When gaseous FeS (name: iron monosulfide) is calculated with ωB97M-V without VV10//ωB97X-D3(BJ), the dipole moment is 6.30 D.
When gaseous BiMe2(SMe) is calculated with PBE0-D3(BJ), the dipole moment is 2.19 D, the HOMO energy is -6.34 eV, the theoretical HOMO-LUMO gap is 5.59 eV, the zero-point energy is 290.1 kJ/mol, the standard entropy at 298 K is 415 J/(mol K) and the harmonic wavenumber of the strongest infrared band is 3061 cm-1.
When gaseous Ti(C5Me5)(OMe) (name: methoxo(pentamethylcyclopentadienyl)titanium) is calculated with ωB97M-V without VV10//ωB97X-D3(BJ), the dipole moment is 1.06 D.
We ran scalar-relativistic r2SCAN on a two-atom system of uncharged Al and In in free space (lowest electronic state found, positive if the In end is positive) and found that its dipole moment (1.1 Å apart) is -0.31 D, its dipole moment (1.2 Å apart) is -0.24 D, its dipole moment (1.3 Å apart) is -0.17 D, its dipole moment (1.4 Å apart) is -0.10 D, its dipole moment (1.5 Å apart) is -0.03 D and its dipole moment (1.6 Å apart) is 0.02 D.
When gaseous Sc(OH) (name: hydroxoscandium) is calculated with ωB97M-V without VV10//ωB97X-D3(BJ) (remark: spin-contaminated), the dipole moment is 0.09 D.
When gaseous SnH3 (name: tin trihydride) is calculated with ωB97M-V without VV10//ωB97X-D3(BJ), the dipole moment is 0.33 D.
We ran PBE0-D3(BJ) on gaseous Si(OH)(OMe)3 and found that its dipole moment is 0.33 D, its HOMO energy is -8.17 eV, its theoretical HOMO-LUMO gap is 7.97 eV, its zero-point energy is 376.7 kJ/mol, its standard entropy at 298 K is 452 J/(mol K) and its harmonic wavenumber of the strongest infrared band is 1152 cm-1.
We ran scalar-relativistic r2SCAN on a two-atom system of uncharged Zn and Lu in free space (lowest electronic state found, positive if the Lu end is positive) and found that its dipole moment (1.4 Å apart) is 2.66 D, its dipole moment (1.5 Å apart) is 2.68 D, its dipole moment (1.6 Å apart) is 2.68 D, its dipole moment (1.8 Å apart) is 2.68 D, its dipole moment (2 Å apart) is 2.72 D and its dipole moment (2.2 Å apart) is 0.45 D.
We ran scalar-relativistic r2SCAN on a two-atom system of uncharged Ir and Tl in free space (lowest electronic state found, positive if the Tl end is positive) and found that its dipole moment (1.6 Å apart) is 0.95 D, its dipole moment (1.8 Å apart) is 0.95 D, its dipole moment (2 Å apart) is 1.36 D, its dipole moment (2.2 Å apart) is 2.06 D and its dipole moment (2.4 Å apart) is 1.10 D.
When an isolated pair of neutral Xe and Re atoms (lowest electronic state found, positive if the Re end is positive) is calculated with scalar-relativistic r2SCAN, the dipole moment (2.6 Å apart) is -3.17 D, the dipole moment (2.8 Å apart) is -2.75 D, the dipole moment (3 Å apart) is -2.27 D, the dipole moment (3.25 Å apart) is -1.68 D, the dipole moment (3.5 Å apart) is -1.18 D and the dipole moment (3.75 Å apart) is -0.77 D.
When gaseous CoCl2(C2H4) is calculated with PBE0-D3(BJ), the dipole moment is 4.79 D, the HOMO energy is -7.96 eV, the theoretical HOMO-LUMO gap is 4.89 eV, the zero-point energy is 145.8 kJ/mol, the standard entropy at 298 K is 393 J/(mol K) and the harmonic wavenumber of the strongest infrared band is 469 cm-1.
We ran scalar-relativistic r2SCAN on a two-atom system of uncharged Cu and Se in free space (lowest electronic state found, positive if the Se end is positive) and found that its dipole moment (1.2 Å apart) is -1.04 D, its dipole moment (1.3 Å apart) is -1.54 D, its dipole moment (1.4 Å apart) is -1.93 D, its dipole moment (1.5 Å apart) is -2.25 D, its dipole moment (1.6 Å apart) is -2.53 D and its dipole moment (1.8 Å apart) is -2.98 D.
When a two-atom system of uncharged He and Pt in free space (lowest electronic state found, positive if the Pt end is positive) is calculated with scalar-relativistic r2SCAN, the dipole moment (0.1 Å apart) is 0.31 D, the dipole moment (0.125 Å apart) is 0.32 D, the dipole moment (0.15 Å apart) is 0.36 D, the dipole moment (0.2 Å apart) is 0.45 D, the dipole moment (0.25 Å apart) is 0.56 D and the dipole moment (0.3 Å apart) is 0.71 D.
We ran rev-vdW-DF2 on gaseous RhF5, the monomer of Rh4F20 (from the crystal with space group P21/c, 2 formula units per primitive cell) (remark: a free molecule has an imaginary mode; a free molecule's electronic state is unsure) and found that its dipole moment is 1.16 D.
We ran rev-vdW-DF2 on gaseous GaC9H21S3, the monomer of Ga2(C3H7S)6 (C3H7S has SMILES CC(C)[S-]) (from the crystal with space group P-1, 1 formula unit per primitive cell, hypothetical packing copied from the Al analogue, an ordered model of a disordered crystal) and found that its dipole moment is 0.02 D.
When a two-atom system of uncharged V and Cr in free space (lowest electronic state found, positive if the Cr end is positive) is calculated with scalar-relativistic r2SCAN, the dipole moment (0.5 Å apart) is -0.66 D, the dipole moment (0.6 Å apart) is -0.39 D, the dipole moment (0.7 Å apart) is -0.13 D, the dipole moment (0.8 Å apart) is -0.32 D, the dipole moment (0.9 Å apart) is -0.66 D and the dipole moment (1 Å apart) is -0.80 D.
When gaseous CoH(CH2CHCH2)(NH2)(CO)2 is calculated with ωB97X-D3(BJ) (remark: a species has a lower, rearranged form), the dipole moment is 1.80 D.
We ran ωB97X-D3(BJ) on gaseous triplet CuH(NH2)Cl (remark: a species has a lower, rearranged form; a species is a high-lying triplet, not what would really form) and found that its dipole moment is 5.74 D.
When gaseous GeH3Ph (name: phenylgermane) is calculated with ωB97M-V without VV10//ωB97X-D3(BJ), the dipole moment is 0.73 D.
We ran ωB97M-V without VV10//ωB97X-D3(BJ) on gaseous SiH3(OMe) (name: methoxysilane) and found that its dipole moment is 1.13 D.
When an isolated pair of neutral O and Pd atoms (lowest electronic state found, positive if the Pd end is positive) is calculated with scalar-relativistic r2SCAN, the dipole moment (1.1 Å apart) is -1.86 D, the dipole moment (1.2 Å apart) is -0.84 D, the dipole moment (1.3 Å apart) is 0.22 D, the dipole moment (1.4 Å apart) is 1.22 D, the dipole moment (1.5 Å apart) is 2.08 D and the dipole moment (1.6 Å apart) is 2.76 D.
When gaseous TiC6Cl2H14O2, the monomer of Ti2(OiPr)4Cl4 (from the crystal with space group P21/c, 2 formula units per primitive cell) is calculated with rev-vdW-DF2, the dipole moment is 5.25 D.
When gaseous SeH(nPr) is calculated with PBE0-D3(BJ), the dipole moment is 1.62 D, the HOMO energy is -6.44 eV, the theoretical HOMO-LUMO gap is 6.06 eV, the zero-point energy is 267.6 kJ/mol, the standard entropy at 298 K is 335 J/(mol K) and the harmonic wavenumber of the strongest infrared band is 3120 cm-1.
When gaseous Hf(OSiH3)(CH3O)2Cp is calculated with ωB97X-D3(BJ), the dipole moment is 2.63 D.
We ran scalar-relativistic r2SCAN on an isolated pair of neutral Ni and La atoms (lowest electronic state found, positive if the La end is positive) and found that its dipole moment (0.3 Å apart) is 0.26 D, its dipole moment (0.35 Å apart) is 0.47 D, its dipole moment (0.4 Å apart) is 0.13 D, its dipole moment (0.45 Å apart) is 0.19 D, its dipole moment (0.5 Å apart) is -0.08 D and its dipole moment (0.6 Å apart) is -1.26 D.
We ran rev-vdW-DF2 on gaseous Al(C9H15N2)(Me)2 (C9H15N2 has SMILES CC(C)(C)NCc1ccc[n-]1) (from the crystal with space group P21/c, 4 formula units per primitive cell) and found that its dipole moment is 5.47 D, its mean Al-N bond length is 1.985 Å and its mean Al-C bond length is 1.972 Å.
We ran PBE0-D3(BJ) on gaseous Ga(CF3)3 and found that its dipole moment is 0.01 D, its HOMO energy is -9.35 eV, its theoretical HOMO-LUMO gap is 6.33 eV, its zero-point energy is 107.0 kJ/mol, its standard entropy at 298 K is 505 J/(mol K) and its harmonic wavenumber of the strongest infrared band is 1175 cm-1.
We ran PBE0-D3(BJ) on gaseous NbF4(hmds) (hmds: bis(trimethylsilyl)amido) and found that its dipole moment is 4.87 D, its HOMO energy is -8.13 eV, its theoretical HOMO-LUMO gap is 6.00 eV, its zero-point energy is 627.9 kJ/mol, its standard entropy at 298 K is 635 J/(mol K) and its harmonic wavenumber of the strongest infrared band is 870 cm-1.
When gaseous PtI2 is calculated with PBE0-D3(BJ) (remark: spin-orbit coupling is treated only roughly), the dipole moment is 0.00 D, the HOMO energy is -7.64 eV, the theoretical HOMO-LUMO gap is 2.73 eV, the zero-point energy is 3.0 kJ/mol and the standard entropy at 298 K is 319 J/(mol K).
When gaseous RuH(OSi(OH)3)(cymene) (cymene: p-cymene) is calculated with ωB97X-D3(BJ), the dipole moment is 3.96 D.
When gaseous Si(iPr)3 (name: triisopropylsilicon) is calculated with ωB97M-V without VV10//ωB97X-D3(BJ), the dipole moment is 0.68 D.
When gaseous W(iPr-guan)(C3H7N)Cl3 (C3H7N has SMILES CC(C)[N-2]) (from the crystal with space group P-1, 2 formula units per primitive cell, an ordered model of a disordered crystal) is calculated with rev-vdW-DF2, the dipole moment is 6.82 D, the mean W-Cl bond length is 2.365 Å and the mean W-N bond length is 2.019 Å.